r2SCAN+rVV10 run on H-saturated Si(100)-2×1 (two H per dimer, one on each Si), band of the symmetric C-H stretch of CH2 bonded to C and Si (mixed with the C-H stretch of CH2 bonded to two C; one mode per cell) at the reacting site after the step Si-H* + Si(nPr)(OMe)3 → Si-Si(nPr)(OMe)2* + MeOH, 1.2 nm² cell (remark: not checked against measurements; this method's intensities are noisy on Si and Ge, and weak ones by twofold or more; the product may have lower forms) finished: surface-normal component of the infrared intensity per cell = 18 km/mol
r2SCAN meta-GGA run on amorphous-phase Ga2O3, Ga atom (bonded to 5 O; 2.60 Å from the defect) at interstitial H (charge +1; as a hydroxyl; nearest metals Ga at 2.4 Å, Ga at 2.6 Å, Ga at 2.6 Å, Ga at 3.1 Å and Ga at 3.4 Å) (remark: not checked against measurements; a learned potential made the glass; includes a lasting rearrangement of the glass; without the cell's charged background, about 0.2 eV higher per unit of positive charge; with the core hole its sign may differ) finished: ΔE_B(Ga 1s, initial state) with respect to the pristine-film Ga average = 0.38 eV, change in the atom's initial-state Ga 1s binding energy on introducing the defect = 0.30 eV
RPBE//rev-vdW-DF2 run on c-C(O)CCHCHCH/Cu(111) (remark: the same calculation in rev-vdW-DF2 missed its lab check) finished: formation energy referenced to gas-phase H2O, CH4 and H2 = 9.44 eV
PBEsol ΔSCF on r2SCAN+rVV10 geometries run on non-crystalline HfO2 carrying 6.7 OH per nm² of surface, C atom (bonded to 3 H and C; one of 3 alike) of intact adsorbed AlEt3, coverage 0.84 per nm² (remark: its lab check passed, but had no case like this; one small patch, and a learned potential made the glass) finished: BE(C 1s) relative to E_vac of the surface prior to adsorption (single-line experimental calibration) = 288.72 eV
transition-state theory on r2SCAN+rVV10 run on low-cristobalite SiO2(101) carrying 4.9 surface-bound OCH3 species per nm², butanethiol adsorbed, 1.63 nm² cell (remark: not checked against measurements) finished: base-10 logarithm of the rate constant for desorption of the intact molecule in s⁻¹ at 150 °C = 12.3
r2SCAN+rVV10 run on Zn-Zr co-doped wurtzite GaN with 12.5% Zn and 12.5% Zr on the cation sites, stress-free, one quasi-random Ga36Zn6Zr6N48 cell, lowest unconstrained path found for polarization reversal in 48 formula units (remark: not checked against measurements) finished: energy barrier to polarisation reversal, ΔE_b = 92.2 meV per formula unit
rev-vdW-DF2 run on bare Au(111), ordered monolayer of the thiol C2H6S (R-SH → RS* + ½ H2, R = ethyl) (remark: this kind of calculation missed its lab check; without the metal adatoms that real thiolates bind; without the herringbone reconstruction) finished: optimal packing density among 3.92, 4.58 and 5.49 (lowest energy per molecule) = 4.58 molecules/nm²
DD-PBE0 on HSE06 geometries run on 4H-SiC in #186, Fe replacing Si (FeSi), 4H polytype, charge +1, spin 3/2, on the hexagonal site of Si, about C3v symmetry, nucleus: Si with 4 C at 1.87 to 1.89 Å, 3.13 Å from the atom with the most spin, mean of 3 alike (remark: the ground state is unsure) finished: net unpaired spin inside the atomic Voronoi polyhedron = 0.022 electrons
r2SCAN meta-GGA run on amorphous-phase InGaZnO4, O atom (bonded to 2 In, 1 Ga and 1 Zn; 3.12 Å from the defect) at an O vacancy holding one H (charge -1; as H on metal; the missing O was bonded to 2 Ga and 1 Zn; nearest metals Zn at 1.6 Å, Ga at 1.8 Å, Ga at 1.9 Å, Zn at 3.2 Å and In at 3.3 Å) (remark: not checked against measurements; a learned potential made the glass; it may ionize in a larger cell; metals trap two of the electrons, and in HSE06 such forms are almost never as stable as charge +1; without the cell's charged background, about 0.2 eV higher per unit of positive charge; with the core hole its sign may differ) finished: ΔE_B(O 1s, initial state) with respect to the pristine-film O average = 0.04 eV, change in the atom's initial-state O 1s binding energy on introducing the defect = -0.13 eV
DD-r2SCAN run on cuprite (Cu2O), Cu monovacancy (VCu), in its lowest form at each charge (remark: not checked against measurements) finished: lowest principal value of the elastic dipole tensor for q = -1, E_F = E_VBM (positive = expansive) = -6.9 eV, P_2 (principal elastic dipole components ordered P_1 ≤ P_2 ≤ P_3, positive = expansive), q = -1, E_F = E_VBM = -6.9 eV, largest principal value of the elastic dipole tensor in charge state -1 with the Fermi level at the VBM (positive for lattice expansion) = -6.6 eV
rev-vdW-DF2 run on CH3C(O)CHC(CH2)O adsorbed on Rh(211) finished: shortest C–Rh bond length between adsorbate and surface = 2.14 angstrom, shortest O–Rh bond length between adsorbate and surface = 2.03 angstrom, length of the longest C-C bond within the adsorbed species = 1.50 angstrom, maximum C-O bond length within the adsorbate = 1.33 angstrom
r2SCAN-D4//ωB97X-D3(BJ) run on gaseous TaHCl2⁻, quartet, anion of: dichlorohydridotantalum (remark: a ground state's spin is unsure) finished: ΔE_elec (doublet − quartet) = 0.15 eV
optB88-vdW//rev-vdW-DF2 run on CH3C(ads) on Ru(10-11) (remark: the same calculation in rev-vdW-DF2 missed its lab check) finished: formation energy (reference species: CH4(g), H2(g)) = 0.52 eV
scalar-relativistic Hartree-Fock run on isolated neutral Zn–Hf atom pair, lowest electronic state found, head-on collision, by centre-of-mass energy (remark: not checked against measurements; lacks spin-orbit coupling, which matters here) finished: minimum internuclear distance at a collision energy of 1 eV = 2.467 angstrom, minimum internuclear distance at a collision energy of 3 eV = 2.090 angstrom, minimum internuclear distance at a collision energy of 10 eV = 1.711 angstrom, minimum internuclear distance at a collision energy of 30 eV = 1.394 angstrom, minimum internuclear distance at a collision energy of 100 eV = 1.101 angstrom
PBE0-D3(BJ)//ωB97X-D3(BJ) run on gas-phase reaction MoOF4 + cyclo[NHSiH2NHSiH2] → MoO(NHSiH2NHSiH2F)F3, second reactant: a molecular model of a silazane ring of two Si; surface modeled: silicon nitride (remark: not checked against measurements; the new group bends back onto the metal, which a surface may not allow; a structure keeps a stray imaginary mode) finished: enthalpy of reaction at 298 K = -163.5 kJ/mol
ωB97M-V//ωB97X-D3(BJ) run on the gas-phase dissociation RhBr(CO)2⁻ → Rh(CO)2⁻ + Br (remark: not checked against measurements) finished: reaction energy for dissociation at 0 K = 3.53 eV
PBEsol ΔSCF on r2SCAN geometries run on HfZrO4 in #7, Pt replacing Hf (PtHf), polar orthorhombic phase, Hf and Zr in alternate (001) planes, charge 0, atom: Pt with 6 O at 2.00 to 2.11 Å, part of the defect (remark: such values missed their lab check, which had only other elements) finished: Pt 4f core-level binding energy shift relative to substitutional Pt on the Hf site in charge state -2 = 2.15 eV
HSE06 on r2SCAN geometries run on amorphous InGaZnO_x (In/Ga/Zn molar ratio 1/1/2), Zn atom (bonded to 4 O; 2.90 Å from the defect) at an O vacancy holding one H (charge +1; as H on metal; the missing O was bonded to 1 In and 2 Zn; nearest metals Zn at 1.8 Å, In at 2.0 Å, Zn at 2.8 Å, Zn at 2.9 Å and Zn at 3.0 Å) (remark: such values missed their lab check; a learned potential made the glass) finished: electric quadrupole interaction constant C_Q(⁶⁷Zn) = 28.2 MHz
transition-state theory with Eckart tunneling on ωB97M-V//ωB97X-D3(BJ) run on the gas-phase reaction Si(CH3)3(NHSi(CH3)3) + Si(O)(OSiH3)3 → Si(CH2)(CH3)2(NHSi(CH3)3) + Si(OH)(OSiH3)3, second reactant: a molecular model of a non-bridging oxygen, which is an Si-O radical; surface modeled: silica (remark: not checked against measurements; overstated, as the saddle lies below the reactants) finished: common logarithm of the limiting high-pressure reaction probability per collision at 100 °C = -5.1, common logarithm of the limiting high-pressure reaction probability per collision at 200 °C = -5.8, common logarithm of the limiting high-pressure reaction probability per collision at 300 °C = -6.3, common logarithm of the limiting high-pressure reaction probability per collision at 400 °C = -6.6
r2SCAN meta-GGA run on NiAl in #221, in uniaxial strain normal to (100), lateral lattice held finished: P-wave modulus M at small strain = 234 GPa
r2SCAN meta-GGA run on Cu on Ga's site near the interface of amorphous Al2O3 on amorphous InGaZnO4, 1.9 Å into the amorphous InGaZnO4 from interface 1 (remark: one site in one model; shallow levels aren't counted; includes a wider rearrangement of the stack; its depth differs with its charge) finished: most stable defect charge state with the Fermi energy at the amorphous InGaZnO4 valence-band edge = 2 e, charge state of lowest formation energy at the conduction band minimum of amorphous InGaZnO4 = -1 e
HSE06 on r2SCAN geometries run on amorphous In-Ga-Zn oxide (In:Ga:Zn = 5:1:6), O atom (bonded to 1 In and 3 Zn at 1.93 to 2.24 Å), defect-free, quenched sample 3 (remark: such values missed their lab check; a learned potential made the glass) finished: nuclear quadrupole coupling constant C_Q of ¹⁷O = -2.06 MHz
ωB97M-V/SMD//B3LYP-D4 run on transition state in the aqueous cleavage of the Sn-O bond of Sn(OH)3-OSn(OH)2CH3 (a cluster model of a tin-oxo resist) by water, 3 further explicit waters, in pure water, hydrolysis; at this point: Sn-O breaks finished: Wiberg bond index of the Sn–O bond to the leaving group = 0.05, IAO net charge q(Sn) of the central atom = 1.96 e, IAO partial charge of the leaving oxygen atom = -0.89 e
LC-ωPBE-D3(BJ)/SMD//B3LYP-D4 run on the aqueous reaction CH3C(O)OOH + SiH(SiH3)2(OSiH3) → CH3COOH + Si(OH)(SiH3)2(OSiH3), undissociated molecules at 1 mol/L in pure water, no explicit solvent (remark: checked against only a few measurements) finished: free energy of reaction ΔG_r (T = 25 °C) = -435.4 kJ/mol
PBE0-D3(BJ)//ωB97X-D3(BJ) run on gas-phase ion-pair formation e⁻ + GaBr3(PMe3) → GaBr2(PMe3)⁺ + Br⁻ + e⁻ (remark: not checked against measurements) finished: thermodynamic energy threshold E_thr at 0 K = 6.48 eV
RPBE on r2SCAN geometries run on Ti5Si3 in #193, Co diffusion by exchange with a vacancy, on Ti's site, paired with a vacancy of Ti (remark: not checked against measurements) finished: solute–vacancy binding enthalpy at 0 K (positive when the pair is bound) = 0.06 eV
DLPNO-CCSD(T)/CBS//B3LYP-D4 plus ωB97M-V/SMD solvation run on the aqueous cleavage of the Si-N bond of Si(NH2)2F-NHSiH3 (a cluster model of silicon nitride) by acid hydrolysis with H3O⁺, no further explicit waters, etchant at 1 mol/L, associative path (remark: this method missed its lab check; with so few waters the separated reactants lie too high, so the etchant seems too reactive) finished: ΔG(separated reactants → product complex) at 25 °C = -84.5 kJ/mol
PBEsol on HSE06 geometries run on a-HfO2/a-InGaZn4O7 stack, mean line of the regular In atoms inside the amorphous InGaZn4O7 in a stack (remark: one small model of the interface) finished: site-to-site standard deviation of the initial-state In 3d binding energy shift = 0.20 eV
CCSD(T)//ωB97X-D3(BJ) run on the gas-phase ion-pair formation e⁻ + CFClBr → CFCl⁺ + Br⁻ + e⁻ (remark: not checked against measurements) finished: thermodynamic energy threshold E_thr at 0 K = 8.67 eV
HSE06 hybrid DFT run on O vacancy near an interface of the HfO2/SiO2/Si(001) stack, 0.3 Å into the Si from interface 1, the upper (001) face of Si against SiO2, total charge 0, reaction: Si-Si + H2O → Si-OH + H-Si (remark: one path at one site in one model; not checked against measurements) finished: ΔE‡ (forward) = 3.32 eV, reverse reaction barrier = 1.64 eV, total-energy change from initial to final state = 1.68 eV
DFT-LDA run on TiO2 in the rutile structure with Ti partially replaced by Sc and Sb (1 and 1, respectively, in 8 formula units), lowest arrangement found, stress-free, space group C2/m, the ideal rutile cell's axes a ≤ b (remark: the same calculation in r2SCAN+rVV10 missed its lab check; undoped rutile TiO2 comes out much too soft) finished: frequency of the a-polarised soft phonon = 117 cm⁻¹, b-axis soft-mode frequency = 117 cm⁻¹, soft-mode frequency (E ∥ c) = 88 cm⁻¹, relative weight of the soft mode in the phonon part of the permittivity (E ∥ a) = 0.23, soft-mode dielectric strength normalised to the sum over all polar phonons (E ∥ b) = 0.23, soft-mode share of the c-axis lattice permittivity = 0.79
scalar-relativistic r2SCAN run on an isolated pair of neutral Ne and Rb atoms, lowest electronic state found finished: highest occupied orbital eigenvalue ε_H at 3 Å = -2.41 eV